compound  symmetry  method  calculated band gap [eV]
barium magnesium ruthenium oxide BaMgRu2O8  P-3  HSE  2.59
rubidium potassium cerium chloride Rb2KCeCl6  P21/c  HSE  4.87